In4GeS4 (Pa-3)
functional: r2SCAN+rVV10
shear modulus: 19 GPa
Young's modulus E: 49 GPa

CuAu-I ordered As2GaIn
functional: G0W0 with the Wannier-Mott model (from r2SCAN)
remark: with the binding by the Wannier-Mott model
calculated optical bandgap at the G0W0/BSE level: 0.65 eV
G0W0-BSE energy of the first direct exciton: 0.65 eV
lab value: Ga0.5In0.5As (alloy, F-43m): band gap 0.72 eV (polycrystal, 300 K, direct, n = 5e16 to 2.5e18 cm-3, photoconductivity)